Calculated properties

formula & symmetry & system & theory & remark & electron affinity [eV] \\
\hline
BaAuBiSe$_3$ (010) surface & P2$_1$/m & slab thickness = 6.4 Å & SCAN+rVV10 & doubtful: the cells may differ in a second way, such as a distortion that only some of them made, so their differences needn't come from the stated change & 3.53 \\
Y$_2$Se$_3$ (10-11) surface & R-3c & slab thickness = 8.8 Å & GGA-PBEsol & - & 4.51 \\
ordered Cd$_{0.4}$Zn$_{0.6}$S$_{0.2}$Se$_{0.8}$ (100) surface & C2 & slab thickness = 13.7 Å & r2SCAN+D4 & - & 4.43 \\
Sc$_2$Se$_3$ (010) surface & P2$_1$/m & slab thickness = 9.5 Å & HSE03 & - & 4.12 \\
TeSe$_2$ & R-3m & two-dimensional crystal, 2-layer slab & optPBE-vdW & doubtful: the reference from which the result counts may be unsound & 5.46 \\
ordered PbS$_{0.25}$Se$_{0.75}$ (001) surface & P2$_1$/m & slab thickness = 12.1 Å & HISS & - & 3.17 \\
Cs2LiFeCl6 & - & (110) film, about 14 Å thick & LDA & not the ground state & 5.89 \\
MgBiS$_2$Br (100) surface & C2/m & slab thickness = 12.6 Å & r²SCAN & - & 3.87 \\
NaLuSe$_2$ (11-20) surface & R-3m & slab thickness = 8.0 Å & TASK & - & 1.72 \\
Sc$_2$PBi (11-20) surface & R-3m & slab thickness = 3.8 Å & HISS & doubtful: this k-mesh is coarse for a metal & 3.69 \\
SrCaTi2O6 & I-42m & (100) surface, 5.4 Å film & LDA+U & - & 2.23 \\
scheelite-type LiScF$_4$ (001) surface & - & slab thickness = 7.5 Å & LDA & - & 3.35 \\
ordered Cd$_{0.8}$Zn$_{0.2}$Te (010) surface & Cm & slab thickness = 4.5 Å & rev-vdW-DF2 & - & 3.43 \\
InBiS$_2$ (010) surface & C2/m & slab thickness = 5.6 Å & HISS & doubtful: this k-mesh is coarse for a metal & 4.33 \\
MgSbSe$_2$Br (010) surface & C2/m & slab thickness = 7.9 Å & r²SCAN & - & 3.98 \\
Zn$_2$GaPN$_4$ (100) surface & I-4 & slab thickness = 11.1 Å & HSEsol & - & 5.04 \\